First-principles data

compound	space group	method	result
PdCs2TeO6	P-3m1, #164	HSE06 hybrid DFT	calculated E_g (direct) 4.03 eV; bandgap calculated with spin–orbit coupling (SOC) 3.77 eV; calculated smallest direct gap including spin–orbit coupling (SOC) 4.02 eV
MnCa4N4	P-1, #2	HSE06 hybrid DFT	calculated E_g (direct) 1.38 eV